Q: What does rev-vdW-DF2 on r²SCAN+rVV10 geometries give for the reaction Si-C + NH3 → Si-NH2 + H-C of one molecule with one Si-C bond in Si$_{32}$C$_{16}$O$_{48}$H$_{32}$ supercell representing OSG (SiCOH) with one CH$_2$ bridge per three oxygen bridges (scission of one 1.84 Å bond chosen for its low-energy product, with 3 O and 1 C around the attacked silicon and 2 H and 2 Si around the leaving carbon, whose other bonds lie 106°, 111° and 117° from it) (remark: the same calculation in r2SCAN+rVV10 missed its lab check on reaction energies; the glass is a bond-switching model)?
A: The ΔE$_{rxn}$ (vs. free molecule + empty glass, negative = favourable) is -0.58 eV.

Q: What does r²SCAN+rVV10 give for the reaction O-[C4H12NSi]* + MoO2Cl2 → O-MoOCl2(O[C4H12NSi])* at a full inhibitor layer of bis(dimethylamino)dimethylsilane (bound by SiMe2(NMe2)2 + H* → SiC4H12N* + C2H7N; 2.3 per nm²) on monoclinic ZrO$_2$($\bar{1}$11), hydroxylated (4.5 bridging OH per nm²) (slab cell with a surface area of 1.33 nm²) (remark: not checked against measurements; the reference layer relaxed to a lower form)?
A: The ΔE$_{rxn}$ (separated reactants → adsorbed products) is 0.12 eV.

Task: estimate the r²SCAN+rVV10 result for the reaction NH2* + Hhfac → hfac* + NH3 (Hhfac = hexafluoroacetylacetone (enol)) on a-Si$_3$N$_4$ slab terminated by NH$_2$ (4.3 nm⁻²) and NH (4.3 nm⁻²) (slab cell with a surface area of 1.16 nm²) (remark: not checked against measurements; its edge-sharing tetrahedra may be unusually reactive; one patch of a glass that a learned potential made; the slab has a lower form).
Answer: ΔE$_{rxn}$ (separated reactants → adsorbed products) -0.80 eV, net reaction energy with reactants and products at infinite separation -0.66 eV and by-product desorption energy 0.15 eV

Task: estimate the rev-vdW-DF2//r²SCAN+rVV10 result for the reaction Hf(NMe2)4 → HfC8H24N4(H)* (in which the surface's O-H bond parts, with what it took from the surface in brackets; Hf(NMe2)4 = tetrakis(dimethylamido)hafnium) at a full inhibitor layer of acetylacetone (enol) (bound by Hacac + OH* → C5H7O2* + H2O; 3.3 per nm²), less one molecule per cell, on amorphous HfO$_2$ with 6.7 OH/nm² (slab cell with a surface area of 1.19 nm²) (remark: not checked against measurements; one patch of a glass that a learned potential made).
Answer: ΔE$_{rxn}$ (separated reactants → adsorbed products) -0.46 eV

Q: What does optB88-vdW//rev-vdW-DF2 give for the reaction Cu(iPr-amd)* → Cu* + iPr-amd* on Al-terminated θ-CuAl2(001) (iPr-amd: N,N'-diisopropylacetamidinate) (remark: this method puts whole depositions too far uphill; the surface itself rearranges)?
A: The surface reaction energy ΔE, each adsorbate in its own cell is -0.16 eV.

Q: What does RPBE//rev-vdW-DF2 give for the CCH$_2$CHC* + O* → CCHCHC* + OH* step on the (211) surface of Rh (remark: not checked against measurements)?
A: The surface reaction energy ΔE, each adsorbate in its own cell is -0.33 eV.

Q: What does optB88-vdW//rev-vdW-DF2 give for the CH$_3$OH* + O* → CH$_3$O* + OH* step on the (321) surface of Mo (remark: not checked against measurements)?
A: The surface reaction energy ΔE, each adsorbate in its own cell is -1.00 eV.

Task: estimate the rev-vdW-DF2 result for CH$_3$CH* → CH$_3$* + CH* on the Al-terminated γ-TiAl (110) surface (remark: not checked against measurements).
Answer: surface reaction energy ΔE, each adsorbate in its own cell 0.01 eV

Task: estimate the r²SCAN+rVV10 result for the reaction Si-CH3 + H2S → Si-SH + CH4 of one molecule with one Si-CH3 bond in a-SiCN:H with 39 at.% H (modeled as Si$_{36}$N$_{22}$C$_{28}$H$_{54}$) (averaged over 3 representative bonds) (remark: this method missed its lab check on reaction energies; the glass is a bond-switching model).
Answer: reaction energy (relative to the gas-phase molecule and pristine glass, by-product in the gas phase, negative if exothermic) -0.84 eV

Task: estimate the rev-vdW-DF2 result for the H-transfer step from adsorbed SiHCl to the W(110) surface, SiHCl* → SiCl* + H* (remark: not checked against measurements).
Answer: surface reaction energy ΔE, each adsorbate in its own cell -0.49 eV

Q: What does optB88-vdW//rev-vdW-DF2 give for the reaction of adsorbed TiBr$_4$ with adsorbed Al to form adsorbed TiBr$_3$ and adsorbed AlBr on the Al-terminated (110) facet of Al$_3$Ti (remark: this method puts whole depositions too far uphill; the program warned about an electronic state)?
A: The surface reaction energy ΔE, each adsorbate in its own cell is -0.04 eV.

Task: estimate the r²SCAN+rVV10//rev-vdW-DF2 result for the H-transfer step from adsorbed AlHF$_2$ to the Ir(111) surface, AlHF$_2$* → AlF$_2$* + H* (remark: this method puts whole depositions too far uphill; a bond is so stretched that an adsorbate may be little more than its pieces).
Answer: surface reaction energy ΔE, each adsorbate in its own cell 0.17 eV

Q: What does RPBE//rev-vdW-DF2 give for H transfer to the surface, SiH$_3$OC(CH$_3$)(CHC(CH$_3$)(O))* → SiH$_2$OC(CH$_3$)(CHC(CH$_3$)(O))* + H*, on Si-terminated NiSi$_2$(111) (remark: not checked against measurements; a lower, chelated state may have been missed)?
A: The surface reaction energy ΔE, each adsorbate in its own cell is -0.49 eV.

Task: estimate the optB88-vdW//rev-vdW-DF2 result for the reaction Ru(tmm)(CO)2* → Ru(CO)2* + tmm* on Al-terminated RuAl(100) (tmm: trimethylenemethane) (remark: this method puts whole depositions too far uphill; a bond is so stretched that an adsorbate may be little more than its pieces).
Answer: surface reaction energy ΔE, each adsorbate in its own cell -0.34 eV

Task: estimate the RPBE//r²SCAN+rVV10 result for the reaction Si (adatom) + Ga (top layer) → Si (top layer) + Ga (adatom) (an adatom's exchange into the top layer) on GaN(10$\bar{1}$0) surface without adsorbates (lateral cell area of 1.32 nm²) (remark: not checked against measurements).
Answer: ΔE$_{rxn}$ -1.75 eV

Q: What does rev-vdW-DF2//r²SCAN+rVV10 give for the reaction Br* + H* → HBr(g) (recombinative desorption) at an atom of a step's edge and the lower terrace's nearest (C-Br and Si-H) on otherwise H-passivated 4H-SiC(0001) surface with bilayer-high steps (lateral cell area of 2.62 nm²) (remark: not checked against measurements; a state with two lone dangling bonds may have a lower, spin-polarized form)?
A: The reaction energy with products at infinite separation is 2.63 eV.